DFT results

BEEF-vdW on rescaled rev-vdW-DF2 geometries predicts that I_Si in NiSi(111) (Ni/Si-terminated, site depth 2.5 Å) (shortest axis b, longest axis c) (remark: the same calculation in rev-vdW-DF2 missed its lab check on pure metals) has a reaction energy for substituting I for Si, consuming HI(g) and yielding ½ H2(g) and Si(s) of 3.30 eV and a ΔE_seg (this site minus the equivalent site at 4.9 Å depth) of -0.20 eV. r2SCAN-D4//ωB97X-D3(BJ) gives the gas-phase dissociative electron attachment e⁻ + PH2(NEtMe) → PH(NEtMe)⁻ + H (remark: not checked against measurements) a thermochemical threshold E_th(0 K) of 2.33 eV. r2SCAN+rVV10 predicts that the reaction [C4H9S]* + AlEt3 → Et* + [C4H9S]AlEt2 (AlEt3 = triethylaluminium) at a full inhibitor layer of butanethiol (bound by BuSH → C4H9S* + ½ H2; 5.9 per nm²) on bare Mo(110) (1.54 nm² cell) (remark: not checked against measurements; from a constrained structure, not a true saddle) has a transition-state energy relative to the separated reactants of 3.22 eV and an E_a from the adsorbed state of 3.78 eV. r²SCAN gives an O atom (bonded to 2 In and 1 Ga; to 2 In and 2 Ga without the defect; 3.17 Å from the defect) at an O vacancy (charge +2; the missing O was bonded to 1 In, 1 Ga and 1 Zn; nearest metals In at 2.1 Å, Zn at 2.2 Å, Ga at 2.4 Å, Zn at 2.9 Å and Zn at 3.0 Å) in glassy InGaZnO4 (remark: such values missed their lab check; a learned potential made the glass) an oxygen-17 quadrupolar coupling C_Q of -2.91 MHz and a quadrupolar asymmetry of 0.74.